DFT results

ε-titanium monoxide (+1.5% biaxial strain in the (0001) plane) was studied in PBEsol+DMFT, where its largest lasting moment of a d shell in the paramagnet equals 0.059 μB, its largest instantaneous moment of a d shell equals 1.477 μB and its mass enhancement of the quasiparticles equals 1.226.